Calculated properties

SiGe9 in I-4m2 | r²SCAN+rVV10 | energy of formation: 0.00 eV per atom
SiO2 in #141, at the lattice parameters of GeO2 | HSE | calculated band gap: 5.64 eV [experimental value: unstrained SiO2 (phase not stated): band gap 9.0 eV (300 K)]
Ti2FeB6 in #166 | PET-OMat-S (machine-learned potential) | lowest optical phonon at the zone centre (negative if imaginary): 147.9 cm⁻¹
TlMgBiBr6 in #149 | GGA-PBEsol | volume: 34.5 Å³ per atom
Mo2GeSi3 in #38 | GGA-PBEsol | volume: 13.7 Å³ per atom
Ba2CuAgCd2S5 in Cm, +1.5% biaxial strain in the (001) plane | GW (G₀W₀@r²SCAN) | calculated band gap: 1.81 eV
CdZr2N in #166, at the lattice parameters of MgZr2N | MS-PBEl | density of states within about 0.2 eV of the Fermi level: 0.593 states/eV per atom | mean Fermi velocity: 3.878 10⁵ m/s
W2S5O in #12 | DFT-LDA (remark: doubtful: it includes the strain energy of another functional's geometry) | energy of formation: -0.50 eV per atom
AuHg2AlS4 in I-42m | SOGGA11-X | volume: 24.1 Å³ per atom
BaLu2O4 in #227 | r²SCAN | static permittivity: 15.7
Hf3NbCN3 in P3m1 | GGA-PBEsol | volume: 11.4 Å³ per atom
BiSbOS2 in #46 | GGA-PBEsol (remark: doubtful) | mean electronic relative permittivity: 15.18 | long-wavelength refractive index (mean over directions): 3.897